Simulation summary

Si(100)(2×1)-H, one H atop each dimer atom, etch step (*O)2(*SiH)SiH + H(g) → (*O)(*SiH)SiH2 + *O• (H• breaking the Si-O back bond, from the Si side; O inserted in two of its back bonds), simulation cell with a 1.18 nm² cross-section parallel to the surface
functional: r2SCAN+rVV10
remark: other bonds change too
change in zero-point energy from the separated reactants to the product: 0.20 eV

H/Si(001)-(2×1), H-covered everywhere but the reaction site, reaction GeH2(g) → GeH2* (addition to dangling bonds; the Ge atom bridges the two sites) at the two atoms of one dimer (bare Ge and bare Ge), cell cross-section 2.36 nm² parallel to the surface
functional: r2SCAN+rVV10
zero-point correction to ΔE<sub>rxn</sub>, from the separated reactants to the product: 0.14 eV